* K4Sn4As2SbP (space group Cm): DFT-r2SCAN average distance from the Sn site to its 3 nearest neighbors 2.756 Å
* monoclinic C$_3$H$_9$ClSn (space group P2$_1$/m, no. 11): HSE06+D3 average distance from the Sn site to its 3 nearest neighbors 2.125 Å